{"formula": "BaTiAsPS8", "sg": "P3", "xc": "HSE06", "theoretical band gap [eV]": 1.48}
{"formula": "W2Ni4Al3Ge3", "sg": "I4/mmm", "xc": "HSE06", "theoretical band gap [eV]": 0.00}
{"formula": "SrPb2SnO", "sg": "P4/mmm", "case": "on the lattice of Ba2SrSnO", "xc": "HSE06", "lowest zone-center optical phonon frequency (negative if imaginary) [cm^-1]": -176.7}
{"formula": "SnS2", "sg": "Fd-3m", "case": "-3.6% uniaxial strain along [001], other dimensions held", "xc": "HSE06", "lowest zone-center optical phonon frequency (negative if imaginary) [cm^-1]": 61.01}